{"compound": "Si(100)-(2×1), with one H on each dimer atom", "system": "band of the Hf-N stretch of N bonded to two C and Hf (mixed with the rock of CH3 bonded to N; 2 modes per cell) at the reacting site after the step Si-H* + HfCp(NMe2)3 → Si-Hf(C5H5)(NMe2)2* + HNMe2, 1.2 nm² cell", "method": "rev-vdW-DF2", "remark": "the product may have lower forms", "d_avg of the bonds involved in the stretching mode [angstrom]": 2.027}
{"compound": "amorphous SiO₂ with 4.1 OH/nm²", "system": "band of the antisymmetric C-H stretch of CH3 bonded to C (6 modes per cell) at the reacting site after the step O-H* + Hf(NEtMe)4 → O-Hf(NEtMe)3* + HNEtMe, supercell cross-section 1.5 nm²", "method": "rev-vdW-DF2", "remark": "one small patch, and a learned potential made the glass; the product may have lower forms", "d_avg of the bonds involved in the stretching mode [angstrom]": 1.102}